Calculated properties

| Compound | Space group | System | observed | Method | Remark | Result |
|---|---|---|---|---|---|---|
| sternbergite (Fe2AgS3) | - | - | - | DFT (r2SCAN) | - | net magnetization 0.0 μ_B/atom |
| tetragonal PdO | P42/mmc, No. 131 | - | formation enthalpy -121.01 kJ/mol (298 K, impedance dispersion analysis) | DFT (r2SCAN) | - | formation enthalpy -0.6 eV atom⁻¹ |
| Mg4LuKS6 | R-3m, No. 166 | - | - | hybrid DFT (HSE06) | - | mean atomic volume 24 A^3/atom |
| Hf2TiO3 | P-62m | - | - | hybrid DFT (HSE06) | - | net magnetization 0.0 μ_B/atom |
| As2S3 | C2/c, No. 15 | window: 150 450 | - | HSE06+D3 | - | dominant Raman peak position (HSE06, 150–450 cm⁻¹ window) 357 cm-1; Raman scattering efficiency of the strongest peak in the 150–450 cm⁻¹ range (HSE06) 2745.4 10⁻⁹ per cm and steradian; total Raman scattering efficiency in the 150–450 cm⁻¹ range (HSE06, LO modes excluded) 4617.6 10⁻⁹ per cm and steradian; integrated intensity of the strongest Raman peak between 150 and 450 cm⁻¹ relative to the whole spectrum (HSE06) 56 %; HSE06 maximum zone-center phonon frequency without the non-analytical term correction 412 cm-1 |
| Sc2Zn4BaO8 | P2/m, No. 10 | - | - | DFT (r2SCAN) | - | shear modulus G 53 GPa; E-modulus 140 GPa |
| Ti3MnMg2O8 | R3m, No. 160 | - | - | DFT (r2SCAN) | metallic, and in good metals electrons carry most of the heat | Debye sound velocity 4.55 km/s; fastest elastic wave speed in any crystal direction 8.51 km/s; minimum acoustic velocity v_min over all propagation directions 3.39 km/s; polycrystalline acoustic impedance 32.7 MRayl; minimum lattice thermal conductivity at 300 K (Cahill model) 1.38 W/m·K |
| RuW | P4/mmm, No. 123 | - | - | DFT (r2SCAN) | - | density 16.06 g/cc; E_hull (compound itself excluded from the hull) 120 meV/atom; atomization energy per atom 7.05 eV atom⁻¹; density of states at the Fermi level 0.95 per eV per atom |